First-principles data

Q: What does EAM (force field) give for Fe2Co2Pt3 [I4mm] (remark: doubtful: it relaxed to a cell whose proportions differ from the given one's by over 8%)?
A: The lowest Γ-point phonon frequency excluding acoustic modes (imaginary reported as negative) is 68.91 1/cm.

Q: What does DFT (PBEsol) give for NiPdPt2Si4 [Pm, #6] (biaxially strained by -1.5% in the (001) plane)?
A: The unit-cell parameter a is 5.368 Å, the b-axis length is 3.458 Å, the lattice parameter c is 5.994 Å, the ρ_calc is 9.964 g cm⁻³, the nearest-neighbor distance averaged over all atoms is 2.370 Å and the shortest Pd nearest-neighbour distance is 2.395 Å.

Task: estimate the DFT (r2SCAN) result for Al5Mg3 [P2/m, #10].
Answer: ρ_calc 2.394 g cm⁻³, nearest-neighbor distance averaged over all atoms 2.887 Å, unit-cell parameter a 5.113 Å, b-axis length 2.933 Å, lattice parameter c 9.615 Å and conventional unit cell angle β 90.50 degrees

Task: estimate the EAM (force field) result for WMo [Cmmm] (+3% biaxial strain in the (010) plane).
Answer: lowest Γ-point phonon frequency excluding acoustic modes (imaginary reported as negative) 133.1 1/cm

Q: What does PET-MAD-S 1.6 (machine-learned potential) give for La2NP [R-3m] (-4.5% biaxial strain in the (0001) plane)?
A: The ΔE vs. the undeformed cell is 46.98 meV/atom and the mean in-plane stress (negative in compression) is -8.305 GPa.

Q: What does PBEsol+D3 give for Mg3H4O5 [P-3m1, #164] (uniaxial [1-100] strain of -1%)?
A: The harmonic mean of the directional hole effective masses is 1.256 m_e.

Q: What does Stillinger-Weber (force field) give for ZnHgCdSe3 [C222, #21]?
A: The Hill shear modulus is 25.13 GPa, the Hill Young's modulus EH is 65.67 GPa, the maximum zone-centre vibrational frequency of the computational cell is 306.5 1/cm, the relative energy vs. Imm2 ordering is 0.286 meV/atom, the ν (Hill average) is 0.307 and the polycrystalline P-wave velocity is 3.716 km s⁻¹.

Q: What does DFT (PBE) give for Co4MoTi [P-6m2, #187]?
A: The volume is 12.2 A^3/atom.

Experiment gives TiSrO3 (Pm-3m) a formation enthalpy of -400.9 kcal/mol (298 K).
Q: What does DFT (PBEsol) give for TiSrO3 [P4mm, #99]?
A: The enthalpy of formation is -3.28 eV/atom.

When SiC (4H, P63mc) is measured, the band gap is 3.27 eV.
Q: What does HSE06@PBE give for SiC [R3m, #160]?
A: The calculated band gap Eg is 2.18 eV.

Q: What does DFT (r2SCAN) give for Na4Ga4SSe7 [P3m1]?
A: The density of states N(E) averaged over approximately EF ± 0.4 eV is 0.814 states/eV per atom.

Task: estimate the PET-OMAD-S (machine-learned potential) result for Ga2NSb [P-4m2] (remark: without LO-TO splitting).
Answer: top zone-centre optical mode 439 1/cm